Calculations on a surface Hf atom (bonded to 6 O, and to F of the adsorbate; 1.6 Å below the adsorbate-free surface's top heavy atom; one of 2 alike) beside intact adsorbed SiF4 on hydroxylated monoclinic HfO2(-111) surface (2.3 terminal OH/nm², 2.3 bridging OH/nm²) (coverage 0.76 per nm²) with r²SCAN on r²SCAN+rVV10 geometries yield a ground-state Bader charge of Hf of 2.69 e and a QTAIM charge of Hf in the presence of the core hole, including the hole's charge of 2.85 e. Calculations on the GeH2 + PH3⁺ product channel in the gas-phase dissociation of GeH2(PH3)⁺ with ωB97M-V//ωB97X-D3(BJ) (remark: not checked against measurements) yield a dissociation energy at 0 K of 2.97 eV. Calculations on a bilayer of PtSSe (S-Pt-Se from the bottom) on H-MoTe2 in AbA BaC stacking (sites lettered from the bottom, anions in capitals, strained to a common lattice) with HSE06 on r²SCAN+rVV10 geometries (remark: not checked against measurements) yield a calculated energy band gap of 0.79 eV. With DFT-HSE06, we obtain for IrSn4 (Ccce) (r2SCAN structure, axes c < a < b) an average Fermi velocity of 8.64 ×10⁵ m/s. Calculations on an O atom (bonded to 2 In and 1 Zn; 3.24 Å from the defect) at interstitial H (charge +1; as a hydroxyl; nearest metals Zn at 2.4 Å, In at 2.5 Å, Zn at 2.6 Å, In at 2.7 Å and Zn at 2.7 Å) in a-In-Zn-O (cation ratio In:Zn = 1:1) with LAK on r²SCAN geometries (remark: such values missed their lab check; a learned potential made the glass; includes a lasting rearrangement of the glass) yield an electric quadrupole coupling constant C_Q of the O-17 nucleus of 3.94 MHz. With r²SCAN+rVV10, we obtain for the reaction O-H* + MoO2Cl2 → O-MoO2Cl* + HCl at a full inhibitor layer of pyridine (bound by pyridine → pyridine*; 2.1 per nm²) on non-crystalline SiO2 with 4.1 surface OH groups per square nanometer (1.45 nm² cell) (remark: one patch of a glass that a learned potential made; the slab has a lower form) a q_Bader of the reacting Mo atom at the transition state of 2.57 e and a q_Bader of the reacting Cl atom at the transition state of -0.65 e. With ωB97X-D3(BJ), we obtain for the gas-phase reaction HF + cyclo[OSiH2OSiH2] → HOSiH2OSiH2F (second reactant: a molecular model of a siloxane ring of two Si; surface modeled: silica) an activation entropy at 298 K and 1 bar relative to the separated reactants on the singlet surface of -129.0 J/(mol K) and a ZPE contribution to ΔH‡ relative to the separated reactants on the singlet surface of 0.1 kJ/mol. Calculations on the reaction CH3OH* → CH2OH* + H* on Al-terminated RuAl(100) with optB88-vdW//rev-vdW-DF2 (remark: not checked against measurements) yield a reaction energy with each species adsorbed separately of -0.18 eV. With r²SCAN-D4/SMD//B3LYP-D4, we obtain for the aqueous cleavage of the In-N bond of In(OH)F(H2O)-NHIn(OH)2(H2O) (a cluster model of InN) by water (3 further explicit waters, in pure water, hydrolysis) (remark: this method missed its lab check; the metal has fewer neighbors than in many solids, so may react far more easily than its film; the metal may hold too few waters; ωB97M-V's barriers on metals are below measured ones; forms with a further bridge, which can be much lower, were left out) a Gibbs free energy of activation ΔG‡ at 25 °C for the greatest climb from the reactants or any previously reached minimum of 67.3 kJ/mol and a log10(k_Eyring/s⁻¹) per bond at 25 °C in pure water of 1.0. Calculations on the gas-phase dissociative ionization e⁻ + LuMe3 → LuMe2⁺ + CH3 + 2 e⁻ with r²SCAN-D4//ωB97X-D3(BJ) (remark: not checked against measurements) yield a 0 K thermochemical limit for the reaction of 8.59 eV. Calculations on oxygen vacancy near the a-SiO2/a-InGaZnO4 interface (4.2 Å into the amorphous InGaZnO4 from interface 1, at a site bonded to 1 Ga + 2 In) with DFT-HSE06 (remark: one site in one model) yield a net magnetic moment (spin only) in charge state 0 of 0.00 Bohr magnetons and a shortest Ga–In separation across the vacancy, charge state 0 of 2.57 angstrom. Calculations on two-layer InSe in parallel orientation (lower layer AbbA, upper layer BccB) (at +1% biaxial strain, sites lettered from the bottom, anions in capitals) with HSE06 on r²SCAN+rVV10 geometries (remark: not checked against measurements) yield a calculated energy band gap of 1.68 eV.